Computed values

Ca6MgTl (R-3m, no. 166); DFT-PBEsol; average DOS within approximately ±0.2 eV of the Fermi level 0.847 states/eV per atom
InGaO2 (P4mm); DFT (LDA); average DOS within approximately ±0.2 eV of the Fermi level 0.255 states/eV per atom; Fermi velocity averaged over the Fermi surface 2.654 10⁵ m/s
Y2MnCoO6 (P-6m2, no. 187), (11-20) in-plane biaxial strain of -1%; DFT-PBEsol (remark: not the ground state; doubtful: the cells may differ in a second way, such as a distortion that only some of them made, so their differences needn't come from the stated change); average DOS within approximately ±0.2 eV of the Fermi level 0.323 states/eV per atom; degree of spin polarisation around EF -70.25 %; highest spin magnetic moment among all atomic sites 3.040 Bohr magnetons; E_strain -2.016 meV atom⁻¹; ⟨σ∥⟩ (tension positive) -2.182 GPa
γ-Nb4N3 (I4/mmm); DFT-PBEsol; average DOS within approximately ±0.2 eV of the Fermi level 0.404 states/eV per atom
FeSbCl (Pmn21), on the lattice of FeBiCl; DFT-PBEsol; average DOS within approximately ±0.2 eV of the Fermi level 0.867 states/eV per atom; degree of spin polarisation around EF -48.76 %; highest spin magnetic moment among all atomic sites 2.523 Bohr magnetons
TaWO4 (Cmmm); DFT-PBEsol; average DOS within approximately ±0.2 eV of the Fermi level 0.447 states/eV per atom
SrZrPt2Bi2 (R3m), +2.25% biaxial strain in the (0001) plane; DFT (LDA) (remark: doubtful); average DOS within approximately ±0.2 eV of the Fermi level 0.103 states/eV per atom
Pb2ZrNbO6 (Fm-3m, no. 225); DFT-PBEsol; average DOS within approximately ±0.2 eV of the Fermi level 0.375 states/eV per atom
VFeN2 (P-4m2, no. 115); DFT (LDA); average DOS within approximately ±0.2 eV of the Fermi level 0.925 states/eV per atom; Fermi velocity averaged over the Fermi surface 2.018 10⁵ m/s; highest spin magnetic moment among all atomic sites 0.000 Bohr magnetons
TaRuAlCo (Pmmm, no. 47), using the TaRuIrCo cell parameters; DFT-PBEsol; average DOS within approximately ±0.2 eV of the Fermi level 0.891 states/eV per atom; Fermi velocity averaged over the Fermi surface 3.103 10⁵ m/s; highest spin magnetic moment among all atomic sites 0.002 Bohr magnetons
ZrMoN2 (P-3m1, no. 164), external pressure of 7.5 GPa; DFT (LDA); average DOS within approximately ±0.2 eV of the Fermi level 0.301 states/eV per atom
WTa3 (P4/mmm, no. 123); PW91; average DOS within approximately ±0.2 eV of the Fermi level 1.042 states/eV per atom